Simulation summary

TaVSi (space group P-62m, no. 189) by DFT (r2SCAN) -> plasma frequency 1.73 eV, square root of the mean-square Fermi velocity 2.63 ×10⁵ m/s, interconnect figure of merit ρλ 47.1 ×10⁻¹⁶ Ω m², ħω_p,min 1.57 eV, Drude plasma energy (maximum over directions) 2.01 eV, product of resistivity and electron mean free path along the most favourable axis 37.5 ×10⁻¹⁶ Ω m²
NbSnBi (space group Fddd, no. 70) by DFT (r2SCAN) -> plasma frequency 2.63 eV, square root of the mean-square Fermi velocity 3.92 ×10⁵ m/s, interconnect figure of merit ρλ 29.4 ×10⁻¹⁶ Ω m², ħω_p,min 2.48 eV, Drude plasma energy (maximum over directions) 2.87 eV, product of resistivity and electron mean free path along the most favourable axis 25.1 ×10⁻¹⁶ Ω m²
Nb2Cu2GeSi (space group P4mm, no. 99) by DFT (r2SCAN) -> plasma frequency 2.44 eV, square root of the mean-square Fermi velocity 4.42 ×10⁵ m/s, interconnect figure of merit ρλ 38.7 ×10⁻¹⁶ Ω m²
V4MnRu (space group Cmmm, no. 65) by DFT (r2SCAN) -> plasma frequency 3.82 eV, square root of the mean-square Fermi velocity 3.55 ×10⁵ m/s, interconnect figure of merit ρλ 13.0 ×10⁻¹⁶ Ω m², ħω_p,min 3.13 eV, Drude plasma energy (maximum over directions) 4.15 eV, product of resistivity and electron mean free path along the most favourable axis 11.1 ×10⁻¹⁶ Ω m²
Zr3Sn2 (space group P4/mbm) by DFT (r2SCAN) -> plasma frequency 3.14 eV, square root of the mean-square Fermi velocity 3.32 ×10⁵ m/s, interconnect figure of merit ρλ 17.2 ×10⁻¹⁶ Ω m², ħω_p,min 2.81 eV, Drude plasma energy (maximum over directions) 3.72 eV, product of resistivity and electron mean free path along the most favourable axis 12.2 ×10⁻¹⁶ Ω m²
TiRuIr6 (space group P4/mmm, no. 123) by DFT (r2SCAN) -> plasma frequency 5.68 eV, square root of the mean-square Fermi velocity 4.81 ×10⁵ m/s, interconnect figure of merit ρλ 7.77 ×10⁻¹⁶ Ω m², ħω_p,min 5.62 eV, Drude plasma energy (maximum over directions) 5.71 eV, product of resistivity and electron mean free path along the most favourable axis 7.76 ×10⁻¹⁶ Ω m²
Mg3Pt2Ga3 (space group Cmcm) by DFT (r2SCAN) -> plasma frequency 5.22 eV, square root of the mean-square Fermi velocity 7.34 ×10⁵ m/s, interconnect figure of merit ρλ 14.0 ×10⁻¹⁶ Ω m², ħω_p,min 4.02 eV, Drude plasma energy (maximum over directions) 6.16 eV, product of resistivity and electron mean free path along the most favourable axis 10.5 ×10⁻¹⁶ Ω m²
LaNi2Ga (space group R-3m, no. 166) by DFT (r2SCAN) -> plasma frequency 4.80 eV, square root of the mean-square Fermi velocity 4.82 ×10⁵ m/s, interconnect figure of merit ρλ 11.2 ×10⁻¹⁶ Ω m², ħω_p,min 3.73 eV, Drude plasma energy (maximum over directions) 5.25 eV, product of resistivity and electron mean free path along the most favourable axis 9.75 ×10⁻¹⁶ Ω m²
Nb3AsSe3 (space group P63/m) by DFT (r2SCAN) -> plasma frequency 1.81 eV, square root of the mean-square Fermi velocity 2.24 ×10⁵ m/s, interconnect figure of merit ρλ 36.3 ×10⁻¹⁶ Ω m², ħω_p,min 1.37 eV, Drude plasma energy (maximum over directions) 2.47 eV, product of resistivity and electron mean free path along the most favourable axis 20.4 ×10⁻¹⁶ Ω m²
La4Ir2Te (space group R-3m) by r2SCAN+rVV10 -> plasma frequency 1.47 eV, square root of the mean-square Fermi velocity 2.51 ×10⁵ m/s, interconnect figure of merit ρλ 62.6 ×10⁻¹⁶ Ω m², ħω_p,min 1.12 eV, Drude plasma energy (maximum over directions) 1.62 eV, product of resistivity and electron mean free path along the most favourable axis 52.2 ×10⁻¹⁶ Ω m²
CaAgAl4 (space group C2/m, no. 12) by DFT (r2SCAN) -> plasma frequency 4.21 eV, square root of the mean-square Fermi velocity 6.10 ×10⁵ m/s, interconnect figure of merit ρλ 18.3 ×10⁻¹⁶ Ω m², ħω_p,min 3.89 eV, Drude plasma energy (maximum over directions) 4.41 eV, product of resistivity and electron mean free path along the most favourable axis 16.8 ×10⁻¹⁶ Ω m²
WMo2MnB4 (space group Amm2) by DFT (r2SCAN) -> plasma frequency 4.66 eV, square root of the mean-square Fermi velocity 4.76 ×10⁵ m/s, interconnect figure of merit ρλ 11.4 ×10⁻¹⁶ Ω m², ħω_p,min 4.41 eV, Drude plasma energy (maximum over directions) 4.80 eV, product of resistivity and electron mean free path along the most favourable axis 10.6 ×10⁻¹⁶ Ω m²
La3Co2Ge2 (space group Immm, no. 71) by DFT (r2SCAN) -> plasma frequency 2.31 eV, square root of the mean-square Fermi velocity 2.77 ×10⁵ m/s, interconnect figure of merit ρλ 27.7 ×10⁻¹⁶ Ω m², ħω_p,min 2.10 eV, Drude plasma energy (maximum over directions) 2.64 eV, product of resistivity and electron mean free path along the most favourable axis 22.2 ×10⁻¹⁶ Ω m²
TaWMo2 (space group Immm) by DFT (r2SCAN) -> plasma frequency 6.89 eV, square root of the mean-square Fermi velocity 8.96 ×10⁵ m/s, interconnect figure of merit ρλ 9.75 ×10⁻¹⁶ Ω m², ħω_p,min 6.59 eV, Drude plasma energy (maximum over directions) 7.12 eV, product of resistivity and electron mean free path along the most favourable axis 9.01 ×10⁻¹⁶ Ω m²
ScRh2Ge (space group P4/mmm) by DFT (r2SCAN) -> plasma frequency 4.56 eV, square root of the mean-square Fermi velocity 5.92 ×10⁵ m/s, interconnect figure of merit ρλ 15.2 ×10⁻¹⁶ Ω m², ħω_p,min 3.14 eV, Drude plasma energy (maximum over directions) 6.52 eV, product of resistivity and electron mean free path along the most favourable axis 7.93 ×10⁻¹⁶ Ω m²
Ti3CS3 (space group P21/m, no. 11) by DFT (r2SCAN) -> plasma frequency 1.95 eV, square root of the mean-square Fermi velocity 2.84 ×10⁵ m/s, interconnect figure of merit ρλ 40.2 ×10⁻¹⁶ Ω m², ħω_p,min 0.79 eV, Drude plasma energy (maximum over directions) 3.08 eV, product of resistivity and electron mean free path along the most favourable axis 16.8 ×10⁻¹⁶ Ω m²
TaNbVRh (space group P4mm) by DFT (r2SCAN) -> plasma frequency 4.39 eV, square root of the mean-square Fermi velocity 4.12 ×10⁵ m/s, interconnect figure of merit ρλ 11.3 ×10⁻¹⁶ Ω m², ħω_p,min 3.56 eV, Drude plasma energy (maximum over directions) 4.75 eV, product of resistivity and electron mean free path along the most favourable axis 9.70 ×10⁻¹⁶ Ω m²
Sr2La4Sn3O2 (space group I4/mmm, no. 139) by DFT (r2SCAN) -> plasma frequency 1.31 eV, square root of the mean-square Fermi velocity 3.12 ×10⁵ m/s, interconnect figure of merit ρλ 107 ×10⁻¹⁶ Ω m², ħω_p,min 0.75 eV, Drude plasma energy (maximum over directions) 1.52 eV, product of resistivity and electron mean free path along the most favourable axis 81.3 ×10⁻¹⁶ Ω m²
Mg2Co (space group I4/mcm, no. 140) by DFT (r2SCAN) -> plasma frequency 4.79 eV, square root of the mean-square Fermi velocity 5.96 ×10⁵ m/s, interconnect figure of merit ρλ 16.8 ×10⁻¹⁶ Ω m², ħω_p,min 4.73 eV, Drude plasma energy (maximum over directions) 4.92 eV, product of resistivity and electron mean free path along the most favourable axis 14.7 ×10⁻¹⁶ Ω m²
LaNiCu2 (space group R3m, no. 160) by DFT (r2SCAN) -> plasma frequency 3.68 eV, square root of the mean-square Fermi velocity 4.29 ×10⁵ m/s, interconnect figure of merit ρλ 16.9 ×10⁻¹⁶ Ω m², ħω_p,min 2.51 eV, Drude plasma energy (maximum over directions) 4.14 eV, product of resistivity and electron mean free path along the most favourable axis 14.1 ×10⁻¹⁶ Ω m²
Mg2Rh5Ge (space group Pbam, no. 55) by DFT (r2SCAN) -> plasma frequency 2.75 eV, square root of the mean-square Fermi velocity 2.41 ×10⁵ m/s, interconnect figure of merit ρλ 17.2 ×10⁻¹⁶ Ω m², ħω_p,min 2.68 eV, Drude plasma energy (maximum over directions) 2.82 eV, product of resistivity and electron mean free path along the most favourable axis 16.3 ×10⁻¹⁶ Ω m²
TiPd12Cu3 (space group P4/mmm, no. 123) by DFT (r2SCAN) -> plasma frequency 4.02 eV, square root of the mean-square Fermi velocity 2.98 ×10⁵ m/s, interconnect figure of merit ρλ 11.1 ×10⁻¹⁶ Ω m², ħω_p,min 3.24 eV, Drude plasma energy (maximum over directions) 4.36 eV, product of resistivity and electron mean free path along the most favourable axis 9.48 ×10⁻¹⁶ Ω m²
Ba2Ga3Bi2 (space group C2/m, no. 12) by r2SCAN+rVV10 -> plasma frequency 3.54 eV, square root of the mean-square Fermi velocity 6.87 ×10⁵ m/s, interconnect figure of merit ρλ 28.4 ×10⁻¹⁶ Ω m², ħω_p,min 1.79 eV, Drude plasma energy (maximum over directions) 4.20 eV, product of resistivity and electron mean free path along the most favourable axis 19.5 ×10⁻¹⁶ Ω m²
Zr5In2C3 (space group R-3m) by DFT (r2SCAN) -> plasma frequency 3.46 eV, square root of the mean-square Fermi velocity 5.71 ×10⁵ m/s, interconnect figure of merit ρλ 24.4 ×10⁻¹⁶ Ω m², ħω_p,min 1.35 eV, Drude plasma energy (maximum over directions) 4.13 eV, product of resistivity and electron mean free path along the most favourable axis 17.4 ×10⁻¹⁶ Ω m²